At the OFR2 level, CsNbO3 (P4mm) shows a formation energy per atom of -2.6 eV per atom. At the r2SCAN+rVV10 level, YCuNiGe<sub>2</sub> (I-4m2) shows a calculated band-gap energy of 0.0 eV.